{"compound": "vysotskite (palladium sulfide)", "method": "PBE0", "energy of formation [eV per atom]": -0.55, "measured": "formation enthalpy = -0.389 eV/atom"}
{"compound": "alpha-spodumene (AlLiSi2O6)", "method": "vdW-DF-cx", "energy of formation [eV per atom]": -2.88, "measured": "formation enthalpy = -729.2 kcal/mol (α-spodumene, 298 K)"}
{"compound": "Ba3Ho2P4S16", "space_group": "Pbcn", "method": "LAK", "energy of formation [eV per atom]": -1.38}
{"compound": "rock-salt calcium telluride", "method": "HSEsol", "energy of formation [eV per atom]": -1.86, "measured": "formation enthalpy = -1.41 eV/atom"}
{"compound": "half-Heusler SnCoTi", "method": "optB88-vdW", "energy of formation [eV per atom]": -0.34}
{"compound": "beta-strontium cyanamide", "method": "PBEsol", "energy of formation [eV per atom]": -0.88, "measured": "SrCN2 (phase not stated): formation enthalpy = -72.5 kcal/mol (298 K)"}
{"compound": "cubic Ag2MoO4 (silver molybdate)", "space_group": "Fd-3m", "method": "r2SCAN", "energy of formation [eV per atom]": -1.31, "measured": "formation enthalpy = -840.6 kJ/mol, or -1.245 eV/atom (298.15 K)"}
{"compound": "monoclinic OsO4 (osmium tetroxide)", "space_group": "C2/c", "method": "MACE-MPA-0 (a learned potential that was trained on PBE), at its own relaxed structure and not DFT's", "energy of formation [eV per atom]": -0.91, "measured": "formation enthalpy = -93.4 kcal/mol (yellow, c II, 298 K)"}